First-principles data

Formula, Space group, Case, Method, Remark, Surface energy [J/m2]
In₄PAs₃, "R-3m, No. 166", "(10-10) surface plane, 5.7 Å thick film", DFT-LDA, doubtful: it includes the strain energy of another functional's geometry, 0.66
Zr₃Co₂PtAl₃, "P-62m, No. 189", "(10-10) surface plane, 18.0 Å thick film", rVV10, doubtful: it includes the strain energy of another functional's geometry, 2.28
Au₃Ga₂Al, "Pmmn, No. 59", "(001) surface plane, 10.5 Å thick film", N12, doubtful: it includes the strain energy of another functional's geometry, 0.83
BaPd₂Sn₂, "P4/nmm, No. 129", "(100) surface plane, 4.7 Å thick film", r2SCAN+D3(BJ)-ATM, -, 0.86
Hf₂VC₃, "I4/mmm, No. 139", "(110) surface plane, 4.5 Å thick film", r²SCAN, -, 1.64
IrPdCuGa, "F-43m, No. 216", "(110) surface plane, 6.3 Å thick film", BEEF-vdW, doubtful: it includes the strain energy of another functional's geometry, 1.54
Sc₅NiAg₄, "P4/mmm, No. 123", "(110) surface plane, 9.3 Å thick film", SOGGA, doubtful: it includes the strain energy of another functional's geometry, 1.32
Ti2Pd2GaBi, I-42d, "(110) surface, 6.5 Å film", optB88-vdW, doubtful: it includes the strain energy of another functional's geometry, 1.53
IrNi₃, "P4/mmm, No. 123", "(110) surface plane, 7.3 Å thick film", DFT-LDA, doubtful: it includes the strain energy of another functional's geometry, 3.31
CaC2-type BaO₂, -, "(100) surface plane, 9.4 Å thick film", r²SCAN, -, 1.15
Zr₄CoGa, "P4/mcc, No. 124", "(110) surface plane, 9.2 Å thick film", r²SCAN, -, 1.77
AgCu₉, "P4/mmm, No. 123", "(110) surface plane, 7.3 Å thick film", GGA-PBEsol, -, 1.65
V₂Al₃, "P4₁32, No. 213", "(001) surface plane, 10.0 Å thick film", r2SCAN+rVV10, -, 1.98
CuCdGaS₃, "Cm, No. 8", "(010) surface plane, 5.7 Å thick film", r²SCAN, -, 0.50
La₃Al₂Sn₂, "Immm, No. 71", "(100) surface plane, 11.0 Å thick film", HSE, doubtful: it includes the strain energy of another functional's geometry, 1.05
SrAuZn₃, "I4mm, No. 107", "(100) surface plane, 4.3 Å thick film", r2SCAN+SOC, -, 0.88
CuAl11, C2/m, "(100) surface, 14.5 Å film", N12, doubtful: it includes the strain energy of another functional's geometry, 1.13
LuRe₂, "P6₃/mmc, No. 194", "(10-10) surface plane, 13.8 Å thick film", r²SCAN, -, 2.49
Ag₃PTe₄, "Pmn2₁, No. 31", "(110) surface plane, 11.3 Å thick film", r²SCAN, -, 0.09
MoRh₄Pt₄, "I4/mmm, No. 139", "(110) surface plane, 11.5 Å thick film", SevenNet-0 (machine-learned potential), -, 1.81
MoIr, "P4/mmm, No. 123", "(110) surface plane, 3.9 Å thick film", r²SCAN, -, 3.18
RuNi4Al5, C2/m, "(110) surface, 7.7 Å film", GGA-PBEsol, -, 2.08
Cd₃Se₂Te, "Imm2, No. 44", "(010) surface plane, 19.8 Å thick film", HSE, -, 0.32
HfNb₁₁, "Cmmm, No. 65", "(010) surface plane, 13.9 Å thick film", GGA-PBEsol, -, 2.32